CaH₄S₂Br₂ in No. 12 by B3LYP (remark: doubtful: the step to a band edge, which was taken from another method's bands, may not hold here) => theoretical energy band gap 5.55 eV
2H-WS₂, under biaxial strain of +2% in the (0001) plane by GFN1-xTB (tight binding) (remark: doubtful: it relaxed to a cell whose proportions differ from the given one's by over 8%) => theoretical energy band gap 1.40 eV; vs lab value: unstrained WS2 (P63/mmc): band gap 1.35 eV (indirect)
molybdenum niobium oxide MoNbO₄ in No. 113 by PBEsol => theoretical energy band gap 0.00 eV
tantalum germanide Ta₅Ge in No. 65, constrained to the Ta₅Sn lattice by HSE06 => theoretical energy band gap 0.00 eV
La-Fe-Bi compound La₃FeBi in No. 160, under biaxial strain of +2% in the (0001) plane by LDA => theoretical energy band gap 0.00 eV
iridium platinum nickel silicide IrPtNiSi₃ in No. 160 by HSE06 => theoretical energy band gap 0.00 eV
lead germanide Pb₃Ge₅ in No. 25 by HSE06 => theoretical energy band gap 0.00 eV
zinc-blende CdS, [110], [001] shear strain component = +1.5% by SCAN+rVV10 => theoretical energy band gap 1.43 eV; vs lab value: unstrained CdS (sphalerite, F-43m): band gap 2.42 eV (298 K)
In₇PAs₆ in No. 160, at 4 GPa by HSE06 => theoretical energy band gap 0.84 eV
cesium rubidium magnesium antimonide CsRbMg₂Sb₂ in No. 99 by HSE06 => theoretical energy band gap 1.49 eV
Cs₆OTe₂ in No. 225 by GW (G₀W₀@HSE06) => theoretical energy band gap 3.14 eV
InSrO₆I in No. 149, constrained to the RaInO₆I lattice by HSE06 => theoretical energy band gap 3.83 eV
Cu-Zr-Sn compound CuZrSn in No. 186 by PBEsol => theoretical energy band gap 0.00 eV
Cu₂Sc₂Sr₃O₅S₂ in No. 139, constrained to the Sr₃Sc₂Cu₂O₅Se₂ lattice by DD-PBE0 => theoretical energy band gap 3.00 eV; vs lab value: Cu2Sc2Sr3O5S2 (I4/mmm): band gap 3.14 eV (undoped)
GeSbS3 in R-3, on the lattice of GeSbSe3 by r2SCAN+D3(BJ) => theoretical energy band gap 0.99 eV
lithium cadmium aluminum selenide LiCd₂AlSe₄ in No. 82, at 2 GPa by r2SCAN+D4 => theoretical energy band gap 2.35 eV
Ti-Nb-Zn compound Ti₂NbZn in No. 139 by rev-vdW-DF2 => theoretical energy band gap 0.00 eV
Ta-Nb-Ru compound Ta₂NbRu in No. 123 by HSE06 => theoretical energy band gap 0.00 eV
CoRhF6 in R-3 by r2SCAN (remark: doubtful: the run may have ended in a false, metastable or unconverged electronic or spin state) => theoretical energy band gap 0.00 eV
Ru-Pt compound RuPt₇ in No. 225 by PBEsol+DMFT => theoretical energy band gap 0.00 eV
barium calcium beryllium antimonide BaCaBeSb₂ in No. 36, at 0.5 GPa by r2SCANh+SOC => theoretical energy band gap 0.62 eV
magnesium ruthenium hydride Mg₂RuH₆ in No. 225 by r2SCAN+D3(BJ) => theoretical energy band gap 3.54 eV
barium tin sulfide BaSn₂S₃ in No. 139 by HSE06 => theoretical energy band gap 0.85 eV
lanthanum aluminum germanide La₃Al₄Ge₂ in No. 189 by r2SCAN => theoretical energy band gap 0.00 eV
Zn₃Ca₂BaO₃S₃ in No. 146 by HSE06 => theoretical energy band gap 3.79 eV
indium aluminum gallium nitride In₄AlGaN₆ in No. 6 by HISS => theoretical energy band gap 2.08 eV
scandium bismuth oxide Sc₂BiO₂ in No. 139 by HSE06 => theoretical energy band gap 0.00 eV
LaCuC2 in Amm2 by HSE06 => theoretical energy band gap 0.00 eV
Y-Sc-Pt compound Y₃ScPt₄ in No. 123 by vdW-DF-cx => theoretical energy band gap 0.00 eV
cadmium tungsten nitride Cd₃WN₄ in No. 121 by B3PW91 => theoretical energy band gap 2.45 eV
Mn-Al compound MnAl₅ in No. 189, under biaxial strain of +1% in the (0001) plane by WC => theoretical energy band gap 0.00 eV
B5PAs2Sb2 in Imm2 by mBJ => theoretical energy band gap 0.97 eV